## clean NiSi(010) (Pnma setting, b the shortest axis), surface Si atom (bonded to 4 Ni and Si, and to N of the adsorbate; 0.1 Å above the adsorbate-free surface's top heavy atom) beside intact adsorbed SiH(NMe2)3, at a coverage of 0.89/nm²
PBEsol ΔSCF on r²SCAN+rVV10 geometries results
remark: its lab check passed, but had no case like this; the thin slab distorts; the surface is metastable, as it has a lower form; at best metastable, as a reacted form is lower
Fermi-referenced Si 2p3/2 XPS binding energy calibrated to a single measured peak: 100.21 eV
ΔBE(Si 2p3/2) vs. the substrate peak: 0.44 eV

## bare TiO2 anatase (101), reaction Ti(acac)2* + Hacac(g) → Ti(acac)3* + H* (on O) at a top Ti atom (originally bonded to 5 O), 1.55 nm^2 surface supercell
r²SCAN+rVV10 results
remark: not checked against measurements; a state may be metastable; crowded by its periodic images
ΔE_rxn for the ligand-uptake step: -0.63 eV

## bulk GaN (P63mc) in which tellurium occupies 2.78% of the nitrogen positions (impurity density 1.2×10²¹ cm⁻³), neutral dopants arranged periodically, fixed undoped r2SCAN cell, without spin-orbit interaction
HSE06 on r²SCAN geometries results
remark: not checked against measurements
electron Fermi energy referenced to the conduction band edge: 1.303 eV

## reaction SnOI2(g) → SnI2(g) + O(g)
ωB97M-V//ωB97X-D3(BJ) results
remark: not checked against measurements
BDE at 0 K: 2.45 eV

## CuSe (Cmcm, No. 63), axes labelled in order of increasing length, a to c
r2SCAN results
cell parameter a: 3.930 Å
b-axis length: 6.998 Å
unit cell dimension c: 17.149 Å

## gas-phase dissociative electron attachment e⁻ + AlF3(SMe2) → AlF2(SMe2)⁻ (as loosely held pieces) + F
r²SCAN-D4//ωB97X-D3(BJ) results
remark: not checked against measurements
thermodynamic energy threshold E_thr at 0 K: 5.73 eV

## an adlayer of CH3C on Co/Si-terminated CoSi2(110), 1.21 nm² cell
optB88-vdW//rev-vdW-DF2 results
remark: not checked against measurements
mean formation energy per adsorbate at 0.8 per nm², against CH4(g) and H2(g): 1.63 eV
mean formation energy per adsorbate at 3.3 per nm², against CH4(g) and H2(g): 1.79 eV
mean formation energy per adsorbate at 4.9 per nm², against CH4(g) and H2(g): 1.85 eV
mean formation energy per adsorbate at 6.6 per nm², against CH4(g) and H2(g): 1.88 eV

## pristine surface of amorphous InGaZnO4, S atom (in SH; bonded to H, and to 2 Zn of the surface) of reacted H2S (split into SH (on Zn) and H (on O)), at a coverage of 0.86/nm²
HSE06 ΔSCF on r²SCAN+rVV10 geometries results
remark: its lab check passed, but had no case like this; one small patch, and a learned potential made the glass; other products may be lower
S 2p3/2 XPS peak position on a binding-energy scale zeroed at the adsorbate-free surface's vacuum level and calibrated with one measured line: 168.67 eV

## gas-phase negative ion formation via e⁻ + ReO3H → ReO3 + H⁻
ωB97M-V//ωB97X-D3(BJ) results
remark: not checked against measurements
thermodynamic energy threshold E_thr at 0 K: 2.68 eV

## hydroxylated α-Al2O3(0001) (15.3 bridging OH/nm²), ordered monolayer of the aminosilane C22H49NSi (O-H* + R-SiMe2(NMe2) → O-SiMe2R* + HNMe2, R = octadecyl)
r²SCAN+rVV10 on rev-vdW-DF2 geometries results
remark: this kind of calculation missed its lab check
coverage Γ of lowest E per molecule (tested at 2.04, 2.56 and 3.41): 2.56 molecules/nm²

## 3C-SiC (F-43m), interstitial F, charge -1, no free-carrier scattering, 1e20 defects/cm³
r²SCAN + T-matrix and Boltzmann transport results
remark: this method missed its lab check on dopants that give free carriers; the defect's scattering is probably a little low; may not be converged in the phonon mesh
κph at 300 K for a 20 nm phonon-boundary scattering length: 31.1 W m-1 K-1
κph at 300 K for a 100 nm phonon-boundary scattering length: 74.0 W m-1 K-1
κph at 300 K for a 1000 nm phonon-boundary scattering length: 152 W m-1 K-1

## interstitial H in amorphous In-Zn oxide (In:Zn = 2:1), charge -1, as a hydroxyl whose O is bonded to In at 2.25 Å, In at 2.26 Å, In at 2.39 Å, with the next O 1.77 Å from H
r2SCAN results
remark: a learned potential made the glass; this method's wavenumbers just missed their lab check
ω(O-H), harmonic stretch: 3273 cm-1
oxygen–hydrogen bond length: 0.988 Å
H Bader charge: 0.61 e

## gaseous Ir(SiH3)(cod), cod: 1,5-cyclooctadiene
ωB97X-D3(BJ) results
electric dipole magnitude: 4.33 D

## single gas-phase pair of neutral Te and I atoms, lowest-energy electronic solution found, head-on encounter, energy as ECM
scalar-relativistic r²SCAN results
remark: not checked against measurements
distance of closest approach at 1 eV: 2.138 Å
distance of closest approach at 3 eV: 2.046 Å
distance of closest approach at 10 eV: 1.859 Å
distance of closest approach at 30 eV: 1.614 Å
distance of closest approach at 100 eV: 1.296 Å
distance of closest approach at 300 eV: 1.019 Å

## the gas-phase dissociative ionization e⁻ + GaH2Ph → GaH2 + Ph⁺ + 2 e⁻
B2GP-PLYP-D3(BJ)//ωB97X-D3(BJ) results
remark: not checked against measurements
thermodynamic energy threshold E_thr at 0 K: 11.97 eV

## diamond cubic Si, antimony substitutional neighboring a native silicon interstitial, charge 0, spin 1/2, about Cs symmetry, nucleus: Si with 4 Si at 2.30 to 2.36 Å, 3.69 Å from the atom with the most spin, mean of 2 alike
r²SCAN on HSE06 geometries results
remark: the isotropic part lacks core polarization
isotropic hyperfine interaction with the ²⁹Si nucleus: -36.1 MHz
²⁹Si dipolar hyperfine coupling T (A∥ = a_iso + 2T): -1.99 MHz

## one calcium atom on an unsupported, defect-free monolayer of 1T-PtSe2, TS for passing through the sheet
r²SCAN+rVV10 results
distance of the atom from the monolayer mid-plane: 0.00 Å
net Bader charge of Ca: 1.42 e
Hirshfeld spin population of Ca, N↑ − N↓: 0.00 μB
spin moment of the whole cell (N↑ − N↓): 0 μB
shortest calcium–platinum distance: 2.67 Å
shortest calcium–selenium distance: 2.82 Å

## hexagonal La2O3 (P-3m1, No. 164), native oxygen interstitial neighboring a native oxygen interstitial, lowest-energy structure taken separately for each charge
DD-r²SCAN results
remark: the pair may not be bound; not checked against measurements
relaxation volume in charge state 0: 20.5 Å³
dE_f/dε for biaxial strain in the (001) plane, tension positive, q = 0: -169 meV/%
dE_f/dε for uniaxial stress ∥ [100] (ε > 0 in tension, q = 0, min. over orientations): -88 meV/%
dE_f/dε for uniaxial stress ∥ [100] (ε > 0 in tension, q = 0, max. over orientations): 15 meV/%

## half-Heusler ZrNiBi
RPBE + Boltzmann transport with electron-phonon scattering results
remark: the same calculation in r2SCAN missed its lab check on Hall coefficients for a constant mean free path
ordinary RH at 295 K (low-field limit, negative if electron-like): -1.48 ×10⁻¹⁰ m³/C
Hall mobility limited by electron-phonon scattering at T = 295 K: 2.3 cm² V⁻¹ s⁻¹

## zinc-blende InP (F-43m), vacancy of In next to a vacancy of P, charge +1, spin 1/2, about Cs symmetry, nucleus: In with 4 P at 2.56 Å, 4.8 Å from the atom with the most spin
PBEsol on HSE06 geometries results
net unpaired spin inside the atomic Voronoi polyhedron: -0.001 electrons

## CH3C(C)(CH2)NH2_ads → CH3C(C)CH2_ads + NH2_ads on Mo2N(001) (β phase, Mo/N surface termination)
r²SCAN+rVV10//rev-vdW-DF2 results
remark: not checked against measurements
ΔE of reaction with adsorbates at infinite separation: -0.58 eV

## gaseous Ga2(C7H8NO)2(Me)4 (C7H8NO has SMILES CC([O-])c1ccccn1), from the crystal with space group P2/c, 2 formula units per primitive cell
rev-vdW-DF2 results
magnitude of the molecular dipole: 1.69 D
d_avg(Ga–N): 2.300 Å
d_avg(Ga–O): 2.045 Å
d_avg(Ga–C): 1.982 Å

## TiBr4 on the mixed nitrogen/titanium-terminated TiN (100) surface
rev-vdW-DF2 results
ΔZPE_ads: 0.02 eV
q_Bader(ads): -0.80 e
ΔΦ_ads at an area of 1.07 nm² per adsorbate: 1.24 eV
highest harmonic vibrational frequency of the adsorbate: 322 cm-1

## Lu-substituted anatase TiO2 with 2 Lu on the Ti sublattice and 1 vacancy on the O sublattice per 16 f.u., lowest-energy config. found, stress σ = 0, s.g. P1, ideal anatase axes a ≤ b
PBEsol results
remark: not checked against measurements; functionals disagree on whether it's polar; the cell is polar, so this may be a frozen ferroelectric's response; includes local shifts around the defects
ionic contribution to the polarization based on formal charges: 2.1 μC cm⁻²